DFT results

Q: What does PBE0-D3(BJ)/SMD//B3LYP-D4 give for the rupture of the Si–Cl bond on acid (H3O⁺) hydrolysis of SiCl(OH)2-Cl in water (3 further explicit waters, etchant at 1 mol/L, associative path) (remark: this method missed its lab check; probably too high, as the hydronium must stay beside the bond)?
A: The Gibbs energy of the reactant complex relative to the separated reactants (25 °C) is 27.5 kJ/mol, the Gibbs energy of the first transition state relative to the separated reactants (Si-O forms, 25 °C) is 69.8 kJ/mol, the Gibbs energy of the intermediate relative to the separated reactants (adduct, 25 °C) is 57.5 kJ/mol, the Gibbs energy of the second transition state relative to the separated reactants (Si-Cl breaks and H transfer, 25 °C) is 57.9 kJ/mol and the Gibbs energy of the product complex relative to the separated reactants (25 °C) is 22.2 kJ/mol.

Task: estimate the CCSD(T)//PBE0-D3(BJ) result for the gas-phase reaction SnF4(NCMe) → SnF4 + MeCN (NCMe: acetonitrile) (remark: not checked against measurements).
Answer: bond dissociation enthalpy at 298 K 69.9 kJ/mol

Q: What does transition-state theory on optB88-vdW//r2SCAN+rVV10 give for tricarbonyl(trimethylenemethane)ruthenium adsorbed on a full inhibitor layer of bis(dimethylamino)dimethylsilane (bound by SiMe2(NMe2)2 + H* → SiC4H12N* + C2H7N; 1.8 per nm²) on amorphous Al2O3 with 7.2 OH per nm² (1.11 nm² cell, gas at 10 Pa) (remark: not checked against measurements; one patch of a glass that a learned potential made; the slab has a lower form; with estimated vibrations)?
A: The log10 of the equilibrium fractional coverage by the intact molecule, ignoring reactions (250 °C) is -7.5.

Q: What does r2SCAN-D4//ωB97X-D3(BJ) give for the gas-phase dissociation SiH3(OtBu) → SiH2(OtBu) + H (remark: not checked against measurements)?
A: The bond dissociation energy at 0 K is 3.71 eV.

Task: estimate the r2SCAN+rVV10//rev-vdW-DF2 result for the reaction Rh(cod)(Cp)* → Rh(cyclo[CH2CH2CHCHCH2CHCHCH])(Cp)* + H* on Rh(111) precovered with 5.7 NH per nm² (1.57 nm² cell, cod: 1,5-cyclooctadiene) (remark: the same calculation in rev-vdW-DF2 missed its lab check on clean surfaces' barriers; the slab's lower magnetic state isn't used; it binds differently on the clean surface).
Answer: energy of the transition state less that on the clean surface, both relative to the gas 1.00 eV

Q: What does optB86b-vdW give for 2L MoSe2 (R-type, AbA BcB → AbA CaC sliding) (under a vertical pressure of 4 GPa, sites lettered from the bottom, anions in capitals) (remark: the same calculation in r2SCAN+rVV10 missed its lab check; sensitive to the choice of valence shells)?
A: The width of a shear domain wall (Frenkel-Kontorova model) is 2.37 nm.

Task: estimate the LC-ωPBE-D3(BJ)/SMD//B3LYP-D4 result for the aqueous cleavage of the Sb-O bond of Sb(OH)2-OSb(OH)2 (a cluster model of the native oxide of a III-V compound of Sb) by HF with H3O⁺ (3 further explicit waters, etchant at 1 mol/L, its parts already together, associative path) (remark: this method missed its lab check; rough, as its top isn't a saddle).
Answer: Gibbs energy barrier at 25 °C (largest rise from the reactants or any minimum reached first) 19.7 kJ/mol and log10 of the Eyring rate per bond in s⁻¹ (25 °C, 1 mol/L of preassociated etchant) 9.3

Task: estimate the r2SCAN result for an O atom (bonded to 1 In, 1 Ga and 1 Zn at 1.80 to 2.17 Å) (the higher in coupling of 2 such) in low-density a-InGaZnO4 model with ρ = 5.24 g·cm⁻³ (defect-free, quenched sample 6) (remark: such values missed their lab check; a learned potential made the glass).
Answer: quadrupole coupling C_Q of ¹⁷O 5.41 MHz and field-gradient asymmetry η 0.47

Task: estimate the r2SCAN+rVV10 result for pseudomorphic Ti on Ru(0001) (3 monolayers).
Answer: work function 4.59 eV, shortest distance from the first layer to substrate Ru 2.60 Å, magnitude of the top layer's Hirshfeld spin moment per atom 0.85 μB and top layer's d-band centre relative to the Fermi level 1.34 eV

Q: What does scalar-relativistic r2SCAN give for the isolated neutral Cu–Ta diatomic system (lowest electronic state found, positive if the Ta end is positive)?
A: The dipole moment (0.35 Å apart) is -2.49 D, the dipole moment (0.4 Å apart) is 1.62 D, the dipole moment (0.45 Å apart) is 1.23 D, the dipole moment (0.5 Å apart) is 1.11 D, the dipole moment (0.6 Å apart) is 4.29 D and the dipole moment (0.7 Å apart) is 3.73 D.

Task: estimate the B2GP-PLYP-D3(BJ)//ωB97X-D3(BJ) result for the gas-phase dissociative ionization e⁻ + TiCl3(NMe2) → TiCl3⁺ + NMe2 + 2 e⁻ (remark: not checked against measurements).
Answer: thermochemical threshold energy at 0 K 12.15 eV

Q: What does rev-vdW-DF2//r2SCAN+rVV10 give for GaMe3 adsorbed on amorphous HfO2 with 6.7 F per nm² (coverage 0.84 per nm², intact) (remark: not checked against measurements; one small patch, and a learned potential made the glass; the surface is metastable, as it has a lower form)?
A: The adsorption energy (negative if bound) is -0.93 eV.

Q: What does r2SCAN+rVV10 give for a surface O atom (bonded to H and Zn, and to Zn of the adsorbate; donating an H bond to O; 0.5 Å above the adsorbate-free surface's top heavy atom) beside the adsorbed product of the step O-ZnEt* + H2O → O-Zn(OH)* + C2H6 (earlier: ZnEt2 binds at O-H and loses Et as C2H6) on (0001) face of wurtzite-structure ZnO after hydroxylation, carrying 5.6 OH bridges per nm² (coverage 0.92 per nm²) (remark: the slab has an unscreened polarization field; the product may have lower forms)?
A: The bond length O-H is 0.97 Å, the bond length O-Zn is 2.00 Å, the bond length O-Zn (to the adsorbate) is 1.92 Å and the hydrogen-bond length from H to its acceptor (donated to O) is 1.91 Å.

Q: What does HSE06 give for an O vacancy near the Al2O3/4H-SiC(0001) interface (0.8 Å into the amorphous Al2O3 from interface 1, the Si face, (0001), of 4H-SiC against Al2O3, at a site bonded to 1 Al + 1 Si, Fermi level at the VBM of 4H-SiC, against O2 molecules) (remark: one site in one model; a lower structure may be missing; not checked against measurements)?
A: The formation energy (charge +2) is 3.24 eV.

Task: estimate the optB86b-vdW on r2SCAN geometries result for vacancy-mediated migration of Ni in hexagonal pentatitanium trisilicide (space group P63/mcm) (on Ti's site, paired with a vacancy of Ti) (remark: the same calculation in r2SCAN missed its lab check; a lower electronic state may exist).
Answer: activation energy of diffusion at a fixed vacancy concentration 2.33 eV

Task: estimate the LAK ΔSCF on r2SCAN geometries result for an O atom (neighbours Ga at 1.85 Å (which has 4 O), Ga at 1.87 Å (3 O), Zn at 2.17 Å (6 O); 2.92 Å from the defect) at an O vacancy (charge 0; the missing O was bonded to 2 Ga and 1 Zn; nearest metals Ga at 1.5 Å, Ga at 1.7 Å, Zn at 2.2 Å, Ga at 3.2 Å and Ga at 3.3 Å) in amorphous Ga-Zn-O with Ga:Zn = 2:1 (remark: not checked against measurements; a learned potential made the glass).
Answer: core-level O 1s binding-energy shift (relative to its element's mean in the defect-free film) -0.59 eV

Q: What does r2SCAN give for Fe in an interstitial position (Fe_i) in quartz (silica) (space group P3221) (net spin 4 μB at charge 0 and 3 μB at charge -1) (remark: the spin is unsure; such values missed their lab check)?
A: The relaxation energy (charge 0, from the geometry of charge -1) is 1.53 eV and the relaxation energy (charge -1, from the geometry of charge 0) is 1.08 eV.

Task: estimate the scalar-relativistic LDA result for the isolated neutral Sb–Re diatomic system (lowest electronic state found, relative to the separate atoms) (remark: not checked against measurements; lacks spin-orbit coupling, which matters here).
Answer: interaction energy (1.8 Å apart) 5.133 eV, interaction energy (2 Å apart) -1.163 eV, interaction energy (2.2 Å apart) -3.332 eV and interaction energy (2.4 Å apart) -3.618 eV

Q: What does r2SCAN give for an O atom (bonded to 1 In and 2 Ga; 1.82 Å from the defect) at interstitial H (charge -1; as a hydroxyl; nearest metals Zn at 2.3 Å, Ga at 2.5 Å, Zn at 2.6 Å, In at 2.8 Å and Zn at 2.9 Å) in amorphous mixed oxide of indium, gallium and zinc in the atomic proportions 4:2:3 (remark: such values missed their lab check; a learned potential made the glass; it may ionize in a larger cell; metals trap two of the electrons, and in HSE06 such forms are almost never as stable as charge +1; includes a lasting rearrangement of the glass)?
A: The quadrupole coupling C_Q of ¹⁷O is 4.71 MHz and the field-gradient asymmetry η is 0.41.

Q: What does scalar-relativistic LDA give for the isolated neutral Cr–Lu diatomic system (lowest electronic state found, head-on collision, by centre-of-mass energy) (remark: not checked against measurements)?
A: The distance of closest approach (at 1000 eV) is 0.619 Å and the distance of closest approach (at 3000 eV) is 0.4471 Å.

Q: What does B2GP-PLYP-D3(BJ)//ωB97X-D3(BJ) give for the gas-phase dissociative ionization e⁻ + CH3CF3 → CF3CH2⁺ (rearranged) + H + 2 e⁻ (parent molecule: 1,1,1-trifluoroethane) (remark: this method's mean absolute error is over its lab check's limit)?
A: The thermochemical threshold energy at 0 K is 13.39 eV.

Task: estimate the r2SCAN+rVV10 result for free-standing 2H-MoTe2 monolayer containing Re_Mo beside V_Te (remark: a lower bound, as the guest's own compounds aren't counted; not checked against measurements).
Answer: formation energy when neutral (Mo-rich, with Re from hcp Re) 3.29 eV and formation energy when neutral (Te-rich, with Re from hcp Re) 2.96 eV

Task: estimate the ωB97M-V//PBE0-D3(BJ) result for the gas-phase reaction HfCp2(NMe2)2 → HfCp2H(NMe2) + MeN=CH2 (remark: not checked against measurements).
Answer: reaction enthalpy at 298 K 150.6 kJ/mol, Gibbs energy of reaction at 298 K and 1 bar 96 kJ/mol, Gibbs energy of reaction at 500 K and 1 bar 58 kJ/mol and Gibbs energy of reaction at 700 K and 1 bar 21 kJ/mol

Task: estimate the PBE0-D3(BJ)//ωB97X-D3(BJ) result for the gas-phase dissociative electron attachment e⁻ + GaMe2(GeH3) → GaMe(GeH3) + CH3⁻ (remark: not checked against measurements).
Answer: thermochemical threshold energy at 0 K 3.11 eV